Simulation summary

Calculations on H substituting for O (next to 2 Ta) in Ba2TaSnO6 (space group P4/mmm) (16.7% H) with GGA-PBEsol yield a density of states within about 0.4 eV of the Fermi level of 0.210 states/eV per atom.

Calculations on ZrOSe(0 0 1) surface (space group P2$_{1}$3, #198) (slab thickness = 11.6 Å) with r²SCAN yield a surface energy of 1.27 J/m2.